{"formula": "CuMoF6", "sg": "R-3", "xc": "HSE06 hybrid DFT", "remark": "doubtful", "magnetic moment [μB/atom]": 0.1}
{"formula": "MgScCoNi3", "sg": "R3m", "xc": "vdW-DF2", "magnetic moment [μB/atom]": 0.3}
{"formula": "tetragonal intermetallic CrCo₂Al", "sg": "I4/mmm", "experiment": "CrCo2Al (Fm-3m): saturation moment per atom = 0.388 μB (at 4.2 or 5 K)", "xc": "r2SCAN meta-GGA", "magnetic moment [μB/atom]": 0.8}
{"formula": "tetragonal O5 Si1 V2", "sg": "I4₁/amd", "xc": "GGA-PBEsol", "magnetic moment [μB/atom]": 0.4}